Calculated properties

crystal, space group, system, theory, "shortest Ni–S bond length, q = +2 [Å]", "shortest Ni–S bond length, q = +1 [Å]"
zinc blende ZnS, "F-43m, no. 216", Ni at an interstitial site, DFT (r2SCAN), 2.30, 2.21